{"compound": "chalcopyrite AGS", "system": "Ag antisite on the Ga site (Ag(Ga))", "method": "DD-RSH-CAM", "remark": "further charges may be stable", "transition level above valence band (0/-1) [eV]": 0.86, "transition level below conduction band (0/-1) [eV]": 1.97, "transition level above valence band (-1/-2) [eV]": 1.44, "transition level below conduction band (-1/-2) [eV]": 1.39}
{"compound": "chalcopyrite CuBSe2", "space_group": "I-42d", "system": "neutral Se vacancy (V(Se)), Se-rich", "method": "r2SCAN meta-GGA", "unrelaxed formation energy [eV]": 4.47, "change of net moment [μB]": 0.0}
{"compound": "Hg3CdS4", "space_group": "I-42m", "system": "(001) surface, ending in half a plane of Hg over 2 S, from the bulk band edges", "method": "r²SCAN+rVV10", "ionization potential [eV]": 5.7}
{"compound": "Sr2P6O17", "space_group": "P21", "system": "O vacancy (V(O)), site 2a at 0.46 0.52 0.56", "method": "r²SCAN with HSE06 band edges", "remark": "further charges may be stable", "transition level above valence band (+2/0) [eV]": 2.61, "transition level below conduction band (+2/0) [eV]": 4.88}
{"compound": "Cs2CoO3", "space_group": "Cmce", "system": "(001) surface, top layer half a layer of O, then Co", "method": "r²SCAN+U", "moment within spheres of topmost atoms (Co) [μB]": 1.96, "moment within spheres of topmost atoms (O) [μB]": 0.24}
{"compound": "BaAgTeF", "space_group": "P4/nmm, tetragonal", "system": "substitutional dysprosium impurity at the silver site", "method": "r²SCAN+rVV10 with HSE06 band edges", "remark": "4f levels left out", "transition level above valence band (-1/-2) [eV]": 2.48, "transition level below conduction band (-1/-2) [eV]": 0.04}
{"compound": "NdNiC2", "space_group": "Amm2", "system": "(111) surface, top layer C, then C and Nd and, on the other side, top layer Ni, then Nd", "method": "r2SCAN meta-GGA", "mean surface energy [J/m²]": 1.34, "mean tensile surface stress averaged over directions [N/m]": 0.2}
{"compound": "Ho2In", "space_group": "P63/mmc", "system": "(10-10) surface, top layer HoIn, then 2 Ho", "method": "r2SCAN meta-GGA", "surface energy [J/m²]": 1.2}
{"compound": "K4ZnAs2", "space_group": "R-3m", "system": "native As interstitial (As(i)), in the growth that favours it most", "method": "r²SCAN+rVV10 with HSE06 band edges", "remark": "further charges may be stable", "formation energy with Fermi level in mid gap [eV]": 0.95}
{"compound": "K3ErSi3O8(OH)2", "space_group": "Pnma", "system": "O vacancy, site 8d at 0.13 0.02 0.91, in the growth that favours it most", "method": "r²SCAN with HSE06 band edges", "remark": "further charges may be stable", "formation energy with Fermi level at valence band top (charge +2) [eV]": -3.90, "formation energy with Fermi level at valence band top (charge 0) [eV]": 1.96}
{"compound": "C7H9BrCuN", "space_group": "C2/c", "system": "(110) surface, top layer half a layer of H, then H (out of CH), CH (out of C2H), H, H, half a layer of C, C, C (out of C2H), C (out of CH), 3 H, C, half a layer of H and C, from the bulk band edges", "method": "HSE06 hybrid DFT", "electron affinity [eV]": 1.5}
{"compound": "La2Pd4GaSi3", "space_group": "P-4m2", "system": "(001) surface, ending in La over Si and, on the other side, ending in Pd over GaSi", "method": "r2SCAN meta-GGA", "mean surface energy [J/m²]": 1.55, "mean tensile surface stress averaged over directions [N/m]": 0.7}
{"compound": "rubidium ozonide (RbO3)", "space_group": "P21/c", "system": "(010) surface, top layer O, then O and Rb2O2", "method": "r2SCAN meta-GGA", "outer atoms move out from slab middle (O) [Å]": -0.04}
{"compound": "G-phase Nb6Co16Si7", "system": "(111) surface, top layer 3 Co, then Co and, on the other side, top layer 3 Nb, then 3 Co", "method": "r2SCAN meta-GGA", "mean surface energy [J/m²]": 2.80, "mean tensile surface stress averaged over directions [N/m]": 1.2}
{"compound": "orthorhombic MgSiN2", "space_group": "Pna21", "system": "(110) surface, ending in MgN over Mg, from the bulk band edges", "method": "r2SCAN meta-GGA", "electron affinity [eV]": 0.4}
{"compound": "Sr2NbO3N", "space_group": "Cmcm", "system": "(110) surface, top layer half a layer of O, then O, from the bulk band edges", "method": "r2SCAN meta-GGA", "electron affinity [eV]": 3.3}
{"compound": "Ga2GeO5", "space_group": "Cmcm", "system": "F incorporated on the O sublattice (F(O)), site 8f at 0 0.31 0.59", "method": "HSE06 hybrid DFT", "transition level above valence band (+1/0) [eV]": 4.53, "transition level below conduction band (+1/0) [eV]": 0.02}
{"compound": "NbSeCl3", "space_group": "P2/c", "system": "Se vacancy (V(Se))", "method": "DD-RSH-CAM", "transition level above valence band (0/-1) [eV]": 2.25, "transition level below conduction band (0/-1) [eV]": 0.42}
{"compound": "pyrochlore Sc2Si2O7", "space_group": "Fd-3m", "system": "Cl on O's site, site 48f at 0.43 0.12 0.12, in the growth that favours it most", "method": "r²SCAN with HSE06 band edges", "remark": "further charges may be stable", "formation energy with Fermi level in mid gap [eV]": 2.99}
{"compound": "Rb7Au5O2", "space_group": "Immm", "system": "(101) surface, top layer Au, then 2 Rb, from the bulk band edges", "method": "r2SCAN meta-GGA", "electron affinity [eV]": 2.4}
{"compound": "Rb2Te3", "space_group": "Pnma", "system": "Br incorporated on the Te sublattice (Br(Te)), site 4c at 0.01 0.25 0.7", "method": "r²SCAN+rVV10 with HSE06 band edges", "unpaired electrons (charge +1)": 0.00, "unpaired electrons (charge 0)": 1, "unpaired electrons (charge -1)": 0.00}
{"compound": "Sr2CuTeO6", "space_group": "I4/m", "system": "neutral O vacancy, site 8h at 0.2 0.3 0, O-rich", "method": "r2SCAN meta-GGA", "formation energy [eV]": 3.1}
{"compound": "KSnPS4", "space_group": "P21/c", "system": "native S interstitial (S(i))", "method": "r²SCAN with HSE06 band edges", "remark": "further charges may be stable", "transition level above valence band (0/-2) [eV]": 1.85, "transition level below conduction band (0/-2) [eV]": 0.71}
{"compound": "Sr4Bi2O", "space_group": "I4/mmm", "system": "(101) surface, top layer half a layer of SrO, then Sr, from the bulk band edges", "method": "HSE06 hybrid DFT", "electron affinity [eV]": 1.2}
{"compound": "Cd(NH3)2B6O10N2H6", "space_group": "Fdd2", "system": "(100) surface, top layer O (out of CdN2O2), then B (out of NH3BO), O, B, half a layer of H, half a layer of O, half a layer of H, NH3O (out of NH3BO), HB, CdN2O (out of CdN2O2) and HB, from the bulk band edges", "method": "r²SCAN+rVV10", "ionization potential [eV]": 7.4}
{"compound": "MoxMn1−xTe2 (x = 0.75)", "space_group": "P63/mmc", "system": "random-alloy phase", "method": "r²SCAN+rVV10", "mixing energy [meV/atom]": 71.0, "interaction parameter [eV per shared site]": 1.136, "density [g/cm³]": 7.26, "volume above Vegard's law [%]": -0.9}
{"compound": "aluminium oxide (Al2O3)", "space_group": "Pbcn", "system": "C incorporated on the O sublattice (C(O)), site 8d at 0.15 0.39 0.4", "method": "r²SCAN with HSE06 band edges", "transition level above valence band (+1/-1) [eV]": 3.46, "transition level below conduction band (+1/-1) [eV]": 4.03, "transition level above valence band (-1/-2) [eV]": 5.29, "transition level below conduction band (-1/-2) [eV]": 2.20}
{"compound": "Na6MgS4", "space_group": "P63mc", "system": "native Na interstitial (Na(i))", "method": "HSE06 hybrid DFT", "transition level above valence band (+1/0) [eV]": 3.49, "transition level below conduction band (+1/0) [eV]": 0.07}
{"compound": "Ba5Ga5Sn", "space_group": "P-6m2", "system": "(10-10) surface, top layer half a layer of Ba, then Ga", "method": "r2SCAN meta-GGA", "work function [eV]": 2.2}
{"compound": "ZnFe2(AsO4)2(OH)2", "space_group": "P21/c", "system": "(010) surface, top layer O, then FeAsO3H", "method": "r²SCAN+U", "surface energy [J/m²]": 0.9}
{"compound": "ZnFeIrO6", "space_group": "P-31c", "system": "(10-12) surface, top layer O, then 2 O, O and FeIr, from the bulk band edges", "method": "HSE06 hybrid DFT", "ionization potential [eV]": 6.6}
{"compound": "Mg2Sn2As3P", "space_group": "C2", "system": "(110) surface, top layer half a layer of As, then Mg", "method": "r²SCAN+rVV10", "mean surface energy [J/m²]": 0.88, "mean tensile surface stress averaged over directions [N/m]": 1.9}